DFT results

compound	symmetry	method	result
tetragonal HfAuGa2	P4/mmm	r2SCAN	mean Bader basin volume (Hf) 14.1 Å³; mean Bader basin volume (Au) 22.2 Å³; mean Bader basin volume (Ga) 16.1 Å³
monoclinic Fe3NiP8	P2/m	r2SCAN	mean Bader basin volume (Fe) 9.5 Å³; mean Bader basin volume (Ni) 10.0 Å³; mean Bader basin volume (P) 14.5 Å³
tetragonal Ba2Pt4Sn3As	P-4m2	r2SCAN	mean Bader basin volume (Ba) 25.1 Å³; mean Bader basin volume (Pt) 25.8 Å³; mean Bader basin volume (Sn) 20.7 Å³; mean Bader basin volume (As) 20.7 Å³
orthorhombic Mg9Ag11Al4	Cmmm	r2SCAN	mean Bader basin volume (Mg) 6.6 Å³; mean Bader basin volume (Ag) 28.4 Å³; mean Bader basin volume (Al) 14.2 Å³
PrMo2SbO9	C2/c	r2SCAN	mean Bader basin volume (Pr) 16.8 Å³; mean Bader basin volume (Mo) 11.1 Å³; mean Bader basin volume (Sb) 23.1 Å³; mean Bader basin volume (O) 17.0 Å³
hexagonal Sc4GaC2Bi	P-6m2	r2SCAN	mean Bader basin volume (Sc) 10.9 Å³; mean Bader basin volume (Ga) 30.2 Å³; mean Bader basin volume (C) 18.4 Å³; mean Bader basin volume (Bi) 33.4 Å³
NaAlO2	P41212	r2SCAN	mean Bader basin volume (Na) 8.7 Å³; mean Bader basin volume (Al) 3.5 Å³; mean Bader basin volume (O) 18.7 Å³
triclinic K6RhF12	P-1	r2SCAN	mean Bader basin volume (K) 19.9 Å³; mean Bader basin volume (Rh) 10.5 Å³; mean Bader basin volume (F) 17.0 Å³
monoclinic Y6SnAs3S2	C2/m	r2SCAN	mean Bader basin volume (Y) 15.9 Å³; mean Bader basin volume (Sn) 38.7 Å³; mean Bader basin volume (As) 33.4 Å³; mean Bader basin volume (S) 29.9 Å³
monoclinic ZrCuZn3	P2_1/m	r2SCAN	mean Bader basin volume (Zr) 15.6 Å³; mean Bader basin volume (Cu) 14.5 Å³; mean Bader basin volume (Zn) 15.2 Å³
orthorhombic CsAl3P6O20	Aea2	r2SCAN	mean Bader basin volume (Cs) 37.5 Å³; mean Bader basin volume (Al) 3.3 Å³; mean Bader basin volume (P) 2.8 Å³; mean Bader basin volume (O) 16.5 Å³
tetragonal LaNiRhGaSb	P4/nmm	r2SCAN	mean Bader basin volume (La) 21.8 Å³; mean Bader basin volume (Ni) 15.0 Å³; mean Bader basin volume (Rh) 22.1 Å³; mean Bader basin volume (Ga) 15.3 Å³; mean Bader basin volume (Sb) 24.2 Å³